Simulation summary

Cu2Ni2Zn4SiGe in P2/m by DFT-PBEsol → density of states within about 0.4 eV of the Fermi energy 0.272 states/eV per atom, VRH shear modulus G 66.24 GPa, polycrystalline Young's modulus (Hill) 170.2 GPa, maximum zone-centre phonon frequency ω_max of the modelled cell 376.3 cm^-1, enthalpy of mixing ΔH_mix from the P2/m end members CuNiZn₂Ge and CuNiZn₂Si -1.095 meV atom⁻¹, isotropic Poisson ratio (VRH) 0.285
Hf₂TiRh₂NiAl₃ in Amm2, Ge substituting for Al (10-fold site), 1 in 9 by DFT (r2SCAN) → density of states within about 0.4 eV of the Fermi energy 0.430 states/eV per atom
Nb₅V₃C₃N₅ in P3m1 by WC → density of states within about 0.4 eV of the Fermi energy 0.520 states/eV per atom
Y₄Ir₇Ge₆ in Im-3m, neutral Ge-site vacancy, 34-atom cell by DFT (r2SCAN) → density of states within about 0.4 eV of the Fermi energy 0.442 states/eV per atom
Ti₅Ni₃ in Im-3m by mBEEF (remark: doubtful: the average over energy may be far from the value at the Fermi level itself, and can even change the other way) → density of states within about 0.4 eV of the Fermi energy 1.439 states/eV per atom
CaMo₆Se₈ in R-3, I substituting for Se (next to 1 Ca and 3 Mo), 1 in 16 by GFN1-xTB (tight binding) → density of states within about 0.4 eV of the Fermi energy 0.683 states/eV per atom
KTi2F7 in Cmmm by DFT (r2SCAN) → density of states within about 0.4 eV of the Fermi energy 0.259 states/eV per atom, electron spin polarization in an energy window around E_F 99.80 %, largest local spin magnetic moment μ_spin 0.803 Bohr magnetons
Hf4AuGeN2 in P-6m2 by OFR2 → density of states within about 0.4 eV of the Fermi energy 0.393 states/eV per atom
Ti5Ge3 in P63/mcm, Pt substituting for Ge, 1 in 12 by DFT-PBEsol → density of states within about 0.4 eV of the Fermi energy 0.803 states/eV per atom
MnFe₂Pt₄Ni₄ in Immm by DFT-PBEsol → density of states within about 0.4 eV of the Fermi energy 1.138 states/eV per atom, electron spin polarization in an energy window around E_F -20.99 %, largest local spin magnetic moment μ_spin 3.148 Bohr magnetons, enthalpy of mixing ΔH_mix from the Immm end members Fe₃Pt₄Ni₄ and Mn₃Pt₄Ni₄ -0.956 meV atom⁻¹
orthorhombic PtSi in Pnma, Be substituting for Pt, 1 in 16 by DFT (r2SCAN) → density of states within about 0.4 eV of the Fermi energy 0.233 states/eV per atom
CaF2-type CoSi₂, Cd substituting for Co, 1 in 16 by r2SCAN+rVV10 → density of states within about 0.4 eV of the Fermi energy 0.295 states/eV per atom
Ag₂PO₄ in Fddd, S substituting for P, 1 in 6 by DFT (r2SCAN) → density of states within about 0.4 eV of the Fermi energy 0.329 states/eV per atom
La₂NiGa₁₀ in I4/mmm, neutral Ga-site vacancy (site 1 of 4), 26-atom cell by DFT (r2SCAN) → density of states within about 0.4 eV of the Fermi energy 0.299 states/eV per atom
Sc₆As₄SeS in C2 by r2SCAN+rVV10 → density of states within about 0.4 eV of the Fermi energy 0.325 states/eV per atom
Cd₂ZnNAs in P2₁/m by WC → density of states within about 0.4 eV of the Fermi energy 0.175 states/eV per atom
Sr₃Pd₂Al₉ in Immm, Sn substituting for Al (4-fold site), 11.1% Sn by HISS → density of states within about 0.4 eV of the Fermi energy 0.314 states/eV per atom
Mo₆CoPt in P4/mmm, neutral Mo-site vacancy (next to 8 Mo and 4 Pt), 32-atom cell by DFT-PBEsol → density of states within about 0.4 eV of the Fermi energy 1.018 states/eV per atom
V₆GeSb in Pm-3 by DFT (r2SCAN) → density of states within about 0.4 eV of the Fermi energy 1.069 states/eV per atom
RbMnAs in P4/nmm, neutral Mn-on-As antisite, 24-atom cell by hybrid DFT (HSE06) (remark: doubtful: this method may have relaxed the cell to another structure than the given one) → density of states within about 0.4 eV of the Fermi energy 0.207 states/eV per atom, electron spin polarization in an energy window around E_F 2.02 %, net spin magnetic moment per cell 4.002 Bohr magnetons, largest local spin magnetic moment μ_spin 4.106 Bohr magnetons
HfZr3C2 in P-3m1, Ta substituting for Hf, 16.7% Ta by DFT (r2SCAN) → density of states within about 0.4 eV of the Fermi energy 0.715 states/eV per atom
In2AlN2As in Imm2, Ge substituting for In, 1 in 10 by DFT (r2SCAN) → density of states within about 0.4 eV of the Fermi energy 0.105 states/eV per atom
Zr₃O₂Se₃Te in Cm by HSE06+D3(BJ) → density of states within about 0.4 eV of the Fermi energy 0.084 states/eV per atom
NbAlC in P4/nmm by WC → density of states within about 0.4 eV of the Fermi energy 0.459 states/eV per atom
Hf₅NbIn₂ in C2/m, Zn substituting for In, 1 in 8 by DFT (r2SCAN) → density of states within about 0.4 eV of the Fermi energy 0.837 states/eV per atom
BaMg2Ag4 in I4/mmm, Cd substituting for Mg, 1 in 8 by r2SCAN+SOC → density of states within about 0.4 eV of the Fermi energy 0.364 states/eV per atom
YZr₂Pt₉ in P4/mmm, Nb substituting for Zr, 1 in 4 by hybrid DFT (HSE06) → density of states within about 0.4 eV of the Fermi energy 0.172 states/eV per atom
Ag₁₂GaSn₃ in P4/mmm by DFT (r2SCAN) → density of states within about 0.4 eV of the Fermi energy 0.292 states/eV per atom
Zr3Au in P4/mmm by WC → density of states within about 0.4 eV of the Fermi energy 0.848 states/eV per atom
Bi₂O₂Te in I4/mmm, Ru substituting for Bi, 1 in 10 by SOGGA → density of states within about 0.4 eV of the Fermi energy 0.203 states/eV per atom, electron spin polarization in an energy window around E_F 12.42 %, net spin magnetic moment per cell 0.993 Bohr magnetons, largest local spin magnetic moment μ_spin 0.732 Bohr magnetons
LaIrZn in P-62m by optB88-vdW → density of states within about 0.4 eV of the Fermi energy 0.491 states/eV per atom
LiVO2 in I41/amd by DFT (r2SCAN) → density of states within about 0.4 eV of the Fermi energy 0.419 states/eV per atom, largest local spin magnetic moment μ_spin 1.546 Bohr magnetons